La4SbSe2S in Imma by r2SCAN+rVV10 → 5d orbital population per La atom (occupied states) 2.1, 4f orbital population per La atom (occupied states) 0.2, lanthanum 4f band centre (filled states only, Fermi level at zero) -2.23 eV, 5s orbital population per Sb atom (occupied states) 1.4, antimony 5s band centre (filled states only, Fermi level at zero) -9.38 eV, 5p orbital population per Sb atom (occupied states) 3.6
Sc4SnGe2 in I-42d, 119Sn Mössbauer spectroscopy by r2SCAN → Sn IS vs. CaSnO3 or SnO2 1.87 mm/s, Sn Mössbauer ΔEQ -0.49 mm/s, Vzz(Sn) 5.88 ×10²¹ V/m², η of the EFG at Sn 0.00
RbTbZnTe3 in Cmcm by r2SCAN+rVV10 → bulk modulus divided by modulus of rigidity 1.78, longitudinal sound velocity 2.69 km/s, speed of sound (transverse waves) 1.53 km/s, mean sound velocity vm 1.70 km/s, Debye temperature (ΘD) 156 K, κph,min 0.31 W/(m·K)
Cs2Sr2PuO6 in C2/m by r2SCAN+U → ΔHf -2.63 eV atom⁻¹